Simulation summary

With HSE06, we obtain for Si on Ga's site next to interstitial N in wurtzite GaN (P63mc) (charge +1, spin 1/2, about Cs symmetry, nucleus: N with 4 Ga at 1.92 to 1.95 Å, 2.85 Å from the atom with the most spin, mean of 2 alike) a smallest-magnitude principal value of the ¹⁴N hyperfine tensor of 3.16 MHz, a principal component of A(¹⁴N) with the second-largest magnitude of 3.19 MHz, an A(¹⁴N) principal value (largest in magnitude) of 6.86 MHz and a core-polarization contribution to the ¹⁴N isotropic hyperfine coupling constant of -1.04 MHz.
Calculations on the complex formed by beryllium incorporated on the aluminum sublattice and scandium incorporated on the aluminum sublattice in wurtzite AlN (charge +1, spin 1, about C1 symmetry, nucleus: N with 3 Al at 1.89 Å, with the most spin) with HSE06 yield a smallest-magnitude principal value of the ¹⁴N hyperfine tensor of -6.94 MHz, a principal component of A(¹⁴N) with the second-largest magnitude of -6.97 MHz, an A(¹⁴N) principal value (largest in magnitude) of 46.0 MHz and a core-polarization contribution to the ¹⁴N isotropic hyperfine coupling constant of -17.5 MHz.